trigonal ZrTi4Se10 in P-3m1, at 4 gigapascals / DFT-LDA / electronic density of states near the Fermi level (within about 0.4 eV): 0.378 states/eV per atom
trigonal Ti2Pt3S4Se6 in P3m1 / vdW-DF-cx / electronic density of states near the Fermi level (within about 0.4 eV): 0.313 states/eV per atom
La2Fe17 in R-3m, -2% biaxial strain in the (0001) plane / HSE06 hybrid DFT / electronic density of states near the Fermi level (within about 0.4 eV): 0.400 states/eV per atom / spin polarization near the Fermi level: -41.97 % / highest spin magnetic moment among all atomic sites: 2.998 μ_B
monoclinic CMn2 in C2/m, ++−− spin pattern / PBEsol+SOC / electronic density of states near the Fermi level (within about 0.4 eV): 0.895 states/eV per atom / highest spin magnetic moment among all atomic sites: 1.689 μ_B / maximum absolute site-resolved orbital moment m_orb: 0.008 μ_B / E − E(FM start): 15.16 meV per Mn atom
TiWCo9Cu in R3m, -0.75% uniaxial strain along [1-100] / GGA-PBEsol / electronic density of states near the Fermi level (within about 0.4 eV): 1.097 states/eV per atom / spin polarization near the Fermi level: -45.72 % / highest spin magnetic moment among all atomic sites: 1.367 μ_B / E(ε) − E(0): 0.552 meV/atom / axial stress under uniaxial loading (tensile positive): -2.128 GPa
mu-Ta7Ni6 / HSE06 hybrid DFT / electronic density of states near the Fermi level (within about 0.4 eV): 0.628 states/eV per atom
monoclinic Ta5S8 in C2/m, (100) biaxial strain, ε = +1.6% / rev-vdW-DF2 / electronic density of states near the Fermi level (within about 0.4 eV): 0.390 states/eV per atom / E(ε) − E(0): 6.833 meV/atom / mean in-plane stress (negative in compression): 3.792 GPa
Ga2Al4N3As3 in Cm / GGA-PBEsol / electronic density of states near the Fermi level (within about 0.4 eV): 0.122 states/eV per atom